{"formula": "ScNb₃O₉", "sg": "P2₁/m", "case": "(0 1 0) surface plane", "xc": "DFT-r2SCAN", "surface energy γ [J m⁻²]": 1.03}
{"formula": "Mn₃SnN antiperovskite", "xc": "DFT-r2SCAN", "enthalpy of formation [eV atom⁻¹]": -0.33}